First-principles data

| Crystal | Symmetry | Case | Method | Remark | Result |
|---|---|---|---|---|---|
| Pt2Rh5 | I4/mmm, no. 139 | V_Rh^× center (site 3 of 3), periodic cell with 35 atoms | DFT-HSE06 | - | average DOS within approximately ±0.4 eV of the Fermi level 0.973 states/eV per atom |
| YLaCN2O2 | P3m1, no. 156 | V_La^× center, periodic cell with 28 atoms | TASK | - | total spin magnetic moment of the cell 3 μB; highest spin magnetic moment among all atomic sites 0.681 μB |
| PtSn4S10 | C2/m, no. 12 | - | SevenNet-0+D3(BJ) (machine-learned potential) | - | B0 26 GPa |
| VTaO5 | Pnma, no. 62 | Ir_V center, 1-in-4 replacement | DFT-r2SCAN | - | calculated widest band gap in the vicinity of the Fermi level 1.149 eV; calculated E_LUMO − E_HOMO 1.149 eV |
| NiTiSc | Pnma, no. 62 | (001) surface plane, 14.7-Å-thick slab | DFT-r2SCAN | - | average nearest-neighbor distance 2.396 Å; film thickness measured between the outermost atomic centers 13.63 Å; shortest nearest-neighbor distance 2.287 Å |
| Cu4Au3Mn | Pmma, no. 51 | Fe_Mn center, 1-in-4 replacement | r2SCAN+rVV10 | doubtful: it includes the strain energy of another functional's geometry | ΔE_sub 1.0 eV |
| CuRhTi | Cmcm, no. 63 | - | DFT-PBEsol | - | volume 14 Å³ per atom |
| tungsten diarsenide | Cmc21, no. 36 | (010) surface plane, 5.9-Å-thick slab | PET-OMat-S (machine-learned potential) | - | γ_surf 0.7 J m-2 |
| Fe2SSe | P4mm, no. 99 | Br_S center, 1-in-8 replacement | rev-vdW-DF2 | - | average DOS within approximately ±0.4 eV of the Fermi level 1.188 states/eV per atom; spin polarization around the Fermi energy -12.84 %; total spin magnetic moment of the cell 43.71 μB; highest spin magnetic moment among all atomic sites 2.748 μB |
| La3GeS2 | P-3m1, no. 164 | - | DFT-HSE06 | - | calculated energy band gap 0.0 eV |
| In2Pd4La | I4/mmm, no. 139 | (101) surface plane, 8.7-Å-thick slab | DFT-HSE06 | doubtful: it includes the strain energy of another functional's geometry | γ_surf 1.0 J m-2 |
| AlZn3Ag12 | P4/mmm, no. 123 | C_i^× center, 32-atom cell, μi = μi(pure element) | DFT-PBEsol | - | energy of formation 3.4 eV |